According to r²SCAN+rVV10, Y5InSe4 (I4/m, #87) has a plasma frequency of 3.63 eV, an rms electron group velocity at EF of 6.27 ×10⁵ m/s, a product of resistivity and mean free path of 23.9 ×10⁻¹⁶ Ω m², a lowest plasma frequency ωp of 3.40 eV, a plasma frequency along the direction where it is highest of 4.05 eV and a resistivity × MFP along the best axis of 19.5 ×10⁻¹⁶ Ω m².